1. HfO2/GaN(0001) interface with a nearby oxygen vacancy, 2.5 Å inside the a-HfO2 layer, measured from interface 1 with the Ga-face (0001) of GaN, site bonded to 3 Hf atoms: HSE06 (remark: one site in one model; one charge is only metastable; the defect moves or rebonds away from this site; a lower structure may be missing; this method missed its lab check) trap energy ET − EV for the +2/0 transition, with respect to the GaN valence band 3.32 eV, trap level (+2/0) below EC of GaN -0.11 eV, Et − Ev (+2/0), a-HfO2 4.25 eV, E_CBM(a-HfO2) − ε(+2/0) 1.31 eV
2. W (110), bare, reaction HfCp(NMe2)3 → C11H22HfN3* + H* (by C-H scission; HfCp(NMe2)3 = (cyclopentadienyl)tris(dimethylamido)hafnium) at a full inhibitor layer of butylamine (bound by BuNH2 → C4H10N* + ½ H2; 6.1 per nm²), slab cell with a surface area of 1.48 nm²: rev-vdW-DF2//r²SCAN+rVV10 (remark: not checked against measurements; from a constrained structure, not a true saddle; the inhibitors move aside, over an unknown barrier) ETS relative to the separated reactants 7.79 eV, reaction barrier from the adsorbed state 8.31 eV, shift of the transition-state energy by the inhibitor, inhibited less uninhibited surface, each at its best site 10.45 eV
3. gas-phase reaction Al(CH3CH(CH2)CH3)F2 → Al(CH3CH(CH2)CH3)F + F: a collision-limit estimate on CCSD(T)//PBE0-D3(BJ) with Lindemann falloff (remark: not checked against measurements) log k upper limit (base 10, k in s⁻¹) at 300 °C and 100 Pa N2 -43.0
4. fcc iridium, Co(Ir): PBEsol (remark: it may have changed its form; this method missed its lab check) formation energy relative to the unstrained crystal at -2% biaxial strain in the (111) plane -282 meV, formation energy relative to the unstrained crystal at +2% biaxial strain in the (111) plane 179 meV
5. clean α-Al2O3(0001) surface, C atom (bonded to 2 C and N) of intact adsorbed aniline, coverage = 0.73/nm2: r²SCAN ΔSCF on r²SCAN+rVV10 geometries C 1s core-level binding energy (CLBE, from the surface's pre-adsorption vacuum level, aligned to one measured peak) 291.95 eV
6. reaction TaF(OH)(g) + e⁻ → Ta(OH)⁻(g) + F(g): r²SCAN-D4//ωB97X-D3(BJ) (remark: not checked against measurements; a ground state's spin is unsure) thermodynamic threshold energy at 0 K 6.38 eV
7. tetragonal palladium(II) selenide (space group P4_2/m), DFT-r2SCAN optimised crystal structure: r²SCAN + Boltzmann transport with a constant relaxation time (remark: this method missed its lab check on Hall coefficients for a constant mean free path; its Fermi surface is small, so slight doping could change this greatly; it has a gap, or nearly one, in some functional, so may be no metal) ordinary Hall effect (OHE) coefficient in a weak a-axis magnetic field at 295 K (negative for electrons) -584 ×10⁻¹⁰ m³/C, initial slope dρ_H/dB of the ordinary Hall resistivity at 295 K for B ∥ c (negative if electron-like) -637 ×10⁻¹⁰ m³/C, low-field ordinary Hall constant at 295 K, averaged over field directions (positive if hole-like) -602 ×10⁻¹⁰ m³/C
8. α-cristobalite SiO2(101) slab with a single-silanol surface coverage of 4.9 per nm², ordered monolayer of the silanetriol C7H10O3Si (O-H* + R-Si(OH)3 → O-Si(OH)2R* + H2O, R = benzyl), molecules packed at 4.9 per nm², 2 to a cell: rev-vdW-DF2 (remark: the silanes aren't cross-linked) mean count of surface attachment bonds 1 per molecule, mean molecule–substrate silicon–oxygen bond distance 1.69 Å
9. Ru (0001), bare, tetrakis(ethylmethylamido)hafnium adsorbed on a full inhibitor layer of acetic acid (bound by AcOH → C2H3O2* + ½ H2; 7.6 per nm²), less one molecule per cell,, slab cell with a surface area of 1.57 nm²: transition-state theory on optB88-vdW//r²SCAN+rVV10 (remark: not checked against measurements; with estimated vibrations) log10(k_des/s⁻¹) for molecular desorption at 150 °C 10.6, log10(k_des/s⁻¹) for molecular desorption at 250 °C 12.5
10. H at an interstitial site in amorphous In-Ga-Zn oxide (In:Ga:Zn = 1:4:1 at. ratio), net charge -1, hydroxide with Ga–O = 1.96 and 2.13 Å, Zn–O = 2.01 Å, shortest noncovalent H···O distance 1.62 Å: r²SCAN (remark: a learned potential made the glass; this method's wavenumbers just missed their lab check) harmonic O–H stretch wavenumber 3273 1/cm, oxygen–hydrogen bond length 0.983 Å, QTAIM charge of H 0.61 e
11. gas-phase reaction AlH(CH3)Cl → Al(CH3) + HCl: r²SCAN-D4//PBE0-D3(BJ) (remark: the same calculation in ωB97M-V missed its lab check on main-group barriers; the saddle lies below the separated products) Eyring activation enthalpy at 298 K (single step) 279.4 kJ/mol
12. gaseous Ru(allyl)Br(CO), name: (allyl)bromo(carbonyl)ruthenium: ωB97M-V//ωB97X-D3(BJ) GS spin multiplicity 1
13. SrSnO3 (perovskite), (110) epilayer, -2% equibiaxial strain, Pnma: PBEsol (remark: not checked against measurements) ω_min of the optical phonons at Γ (20-atom cell, nonanalytic term excluded) 98 1/cm, max. optical phonon freq. at Γ (20-atom cell, no NAC) 736 1/cm
14. cubic scandium trialuminide (space group Pm-3m), Fe substituting for Al at the (111) superlattice intrinsic stacking fault (SISF), R = 1/3[-1-12]: r²SCAN dNN(Fe), site closest to fault plane 2.724 Å, Bader charge on Fe in the bulk-like region far from the fault -0.71 e, shortest bond length of Fe in the bulk-like region away from the fault 2.798 Å, relaxation volume far from the fault -3.0 Å³
15. aqueous conversion of [Cu(C3H6NO3)(H2O)4]⁺ (octahedral, doublet, ligand bound by 1 amine N and 1 carboxyl O, protonated at alcohol O) to [Cu(C3H6NO3)(H2O)3]⁺ (square pyramidal, doublet, ligand bound by 1 amine N and 1 carboxyl O, protonated at alcohol O), balanced by liquid water; ligand, in any protonation state: L-serinate: r²SCAN-D4/SMD//B3LYP-D4 with no outer waters (remark: not checked against measurements) ΔG⦵ at 25 °C -0.6 kJ/mol
16. alpha-GeTe (space group R3m), Rh on Ge's site: r²SCAN+rVV10 (remark: the spin is unsure; a lower state may be missing) number of unpaired electrons per defect of charge 0 1, number of unpaired electrons per defect of charge -1 0.0
17. organosilicate glass (SiCOH) with CH3/Si = 2/3 (Si27C18O45H54 model), reaction Si-CH3 + HF → Si-F + CH4 of one molecule with one Si-CH3 bond, typical-bond average, N = 3: rev-vdW-DF2 on r²SCAN+rVV10 geometries (remark: the same calculation in r2SCAN+rVV10 missed its lab check on reaction energies; the glass is a bond-switching model) E_products − E_reactants (free molecule and empty glass as reactants, byproduct removed to the gas phase) -1.40 eV
18. hexafluorobutadiene adsorbed on fluorinated β-Ga2O3(010), with 2.9 terminal F and 8.7 bridging F per nm², coverage 0.73 per nm², intact: r²SCAN+rVV10 (remark: the surface is metastable, as it has a lower form) adsorbate charge state from Bader charge analysis (net charge, electron gain negative) 0.04 e, change in vacuum level on adsorption -0.75 eV
19. the gas-phase reaction Ag(NEt2) → Ag(NHEt) + C2H4: transition-state theory on ωB97M-V//PBE0-D3(BJ) (remark: not checked against measurements; the program warned about an electronic state) log10 of the high-pressure-limit rate constant in s⁻¹ at 200 °C -11.6, log10 of the high-pressure-limit rate constant in s⁻¹ at 300 °C -7.2, log10 of the high-pressure-limit rate constant in s⁻¹ at 400 °C -4.1
20. amorphous InGaZnO4 generated with a cooling rate of 3 K/ps, O atom (neighbours Ga at 1.85 Å (which has 3 O), In at 2.19 Å (5 O), In at 2.20 Å (6 O); 3.21 Å from the defect) at an O vacancy (charge +1; the missing O was bonded to 1 Ga and 3 Zn; nearest metals Ga at 1.9 Å, Zn at 2.1 Å, Zn at 2.8 Å, Zn at 3.1 Å and Ga at 3.3 Å): LAK on r²SCAN geometries (remark: not checked against measurements; a learned potential made the glass; it may ionize in a larger cell; this form is never the stable one in HSE06) Fermi contact coupling A_iso of ¹⁷O -41.0 MHz, ¹⁷O hyperfine coupling Axx (smallest-magnitude principal value) -30.1 MHz, ¹⁷O hyperfine coupling Ayy (intermediate-magnitude principal value) -30.4 MHz, principal ¹⁷O HFCC (largest in magnitude) -62.4 MHz
21. zinc blende boron arsenide, zinc incorporated on the boron sublattice, charge -1, atom: As with 3 B at 2.05 Å and 1 Zn at 2.27 Å, 2.3 Å from the defect: HSE06 ΔSCF on r²SCAN geometries (remark: such values missed their lab check) As 3d BE shift vs. pristine crystal -1.13 eV
22. aqueous [In(C2O4)(OH)(H2O)3], octahedral, singlet, ligand bound by 2 carboxyl O; ligand, in any protonation state: oxalate: ωB97M-V/SMD//B3LYP-D4 with no outer waters q_IAO(In) 1.63 e, intrinsic atomic orbital charge on the oxalate ligand -1.51 e, sum of IAO atomic charges over the OH ligand -0.61 e, mean q_IAO per H₂O ligand 0.16 e, IAO charge on the most positive H 0.440 e
23. Si40C44H60 model of a-SiC:H at 42 at% H, reaction Si-C + H2O → Si-OH + H-C of one molecule with one Si-C bond, scissile bond 1.92 Å, one site picked for a low-lying TS, Si reaction center bound to 1 H and 3 C, departing C bound to 4 Si at 82°, 110° and 130° from the scissile bond: r²SCAN+rVV10 (remark: barely checked against measurements; the glass is a bond-switching model; probably about 0.2 eV too low, to judge by coupled cluster on molecules) transition-state energy relative to the gas-phase molecule and pristine glass 0.98 eV, barrier to reaction from the molecule's energetically most favourable state beside the bond 0.96 eV
24. reaction Rh(MeCp)(chd)* → Rh(cyclo[CH2CHCHCHCHCH])(MeCp)* + H* on Rh(211), chd: 1,3-cyclohexadiene: r²SCAN+rVV10//rev-vdW-DF2 (remark: this method puts whole depositions too far uphill; a bond is so stretched that an adsorbate may be little more than its pieces; the slab's lower magnetic state isn't used) reaction energy E_rxn, non-interacting separate adsorbates -2.30 eV